First-principles data

compound, case, theory, remark, "N 1s BE (vs. E_vac of the adsorbate-free surface, one-point calibration to experiment) [eV]", N 1s CLS relative to the substrate component [eV]
non-crystalline Si3N4 functionalized with NH2 at 4.3 groups/nm² and NH at 4.3 groups/nm², "surface N atom (bonded to H and 2 Si; 3.5 Å below the adsorbate-free surface's top heavy atom) beside reacted MoF6 (split into F5Mo (on N) and F (on Si)), adsorbed at a surface density of 0.86 × 10¹⁴ per cm²", PBEsol ΔSCF on r²SCAN+rVV10 geometries, "its lab check passed, but had no case like this; one small patch, and a learned potential made the glass; the surface is metastable, as it has a lower form; other products may be lower", 401.92, 0.75